HgNiMn₂Se₄ [Pmn2₁, #31] by r2SCAN => magnetic moment per atom 1.00 μB/atom
Sr2ScVO6 [Fm-3m] by r2SCAN => magnetic moment per atom 0.00 μB/atom
RbAu₂Br₇ [C2, #5] by r2SCAN+rVV10 => magnetic moment per atom 0.00 μB/atom
CaCo₂B₂ [Pnma, #62] by r2SCAN => magnetic moment per atom 0.00 μB/atom
ZrIrB [P6̄2m, #189] by r2SCAN => magnetic moment per atom 0.00 μB/atom
KAuO [Cmcm, #63] by r2SCAN+rVV10 => magnetic moment per atom 0.00 μB/atom
NaFe₂OsO₆ [R3, #146] by r2SCAN+rVV10 => magnetic moment per atom 0.70 μB/atom
Os₂SiO₄(PO₄)₂ [C2/c, #15] by r2SCAN => magnetic moment per atom 0.00 μB/atom
KMoF4 [C2/c] by r2SCAN => magnetic moment per atom 0.00 μB/atom
SmCd₄In [F4̄3m, #216] by r2SCAN (remark: 4f moments left out) => magnetic moment per atom 0.00 μB/atom
EuPt₄B [P6/mmm, #191] by r2SCAN => magnetic moment per atom 1.11 μB/atom
SnI₂F₂ [Cmce, #64] by r2SCAN+rVV10 => magnetic moment per atom 0.00 μB/atom